DFT results

With collision-limit rate theory on PW6B95-D3(BJ)//ωB97X-D3(BJ), we obtain for gas-phase ligand exchange between HfH2(CH3O)2 and BH3 to form HfH3(CH3O) and BH2OCH3 (remark: not checked against measurements; no saddle was found, and the real rate may be far lower; the pair may be trapped as a complex) a log10 of an upper bound on the rate constant in cm³ molecule⁻¹ s⁻¹ (100 °C, high-pressure limit) of -16.3, a log10 of an upper bound on the rate constant in cm³ molecule⁻¹ s⁻¹ (200 °C, high-pressure limit) of -14.7, a log10 of an upper bound on the rate constant in cm³ molecule⁻¹ s⁻¹ (300 °C, high-pressure limit) of -13.7 and a log10 of an upper bound on the rate constant in cm³ molecule⁻¹ s⁻¹ (400 °C, high-pressure limit) of -13.0.